Calculated properties

We ran RPBE//rev-vdW-DF2 on the reaction Zr(N(CH3)2)* → Zr(CH3NCH2)* + H* on Si-terminated ZrSi2(021) (axes c < a < b) (remark: this method puts whole depositions too far uphill) and found that its reaction energy for separately adsorbed reactants and products is 0.40 eV.
We ran r2SCAN-D4//ωB97X-D3(BJ) on gaseous Si(SiCl3)⁻ (triplet, anion of: (trichlorosilyl)silicon) (remark: the singlet is spin-contaminated, so the true gap is probably about twice this) and found that its triplet-to-singlet electronic energy change is 0.15 eV.
We ran LDA on Ca-Si co-doped wurtzite AlN with 8.33% Ca and 8.33% Si on the cation sites ((0001) film at -3% biaxial strain, one quasi-random Al40Ca4Si4N48 cell, single domain) (remark: not checked against measurements) and found that its piezoelectric tensor component e33 is 1.09 C/m2, its piezoelectric tensor component e31 is -0.71 C/m2, its piezoelectric tensor component e15 is -0.66 C/m2 and its effective thin-film piezoelectric coefficient e31,f is -1.04 C/m2.
When a free-standing (100) slab of antipolar orthorhombic (Pbca) HfO2 with 6 cation layers (indexed on a 10.0 × 5.2 × 5.0 Å cell, bare) is calculated with HSE06 on r2SCAN+rVV10 geometries (remark: not checked against measurements; the k-mesh can miss a band edge), the E_vac − E_VBM averaged over both surfaces is 8.16 eV, the χ (mean of both faces) is 2.77 eV and the theoretical E_gap (counting any surface states) is 5.39 eV.